compound  space group  system  theory  electric field gradient V$_{zz}$ at the Ga site [10²¹ V/m²]  field-gradient asymmetry (V$_{xx}$ − V$_{yy}$)/V$_{zz}$ at the Ga nucleus  ⁶⁹Ga quadrupole coupling constant [MHz]  NQR frequency ν$_{NQR}$ of gallium-69 [MHz]
Sm2Co2Ga  Immm  element: Ga  PBEsol  7.62  0.58  31.51  16.61